When Ge₇Pb (No. 38) is calculated with GFN1-xTB (tight binding) (remark: without LO-TO splitting), the highest phonon wavenumber at q = 0 (without LO–TO splitting) is 227 cm⁻¹.
We ran PET-OMat-S (machine-learned potential) on RhRu (No. 166) and found that its volume per atom is 13.9 Å^3/atom.
When AlH3 (R-3c) (-0.8% biaxial strain in the (0001) plane) is calculated with GGA-PBE, the lowest zone-center optical phonon frequency (negative if imaginary) is 307.1 cm⁻¹.
When AuCu₂Ti (No. 123) is calculated with GGA-PBEsol, the a is 3.144 angstrom, the unit cell dimension c is 5.679 angstrom, the density is 11.00 g/cm^3, the mean nearest-neighbour (NN) spacing is 2.630 angstrom, the minimum first-shell coordination distance d_min of Ti is 2.621 angstrom and the longest Ti bond length in the first coordination shell is 3.144 angstrom.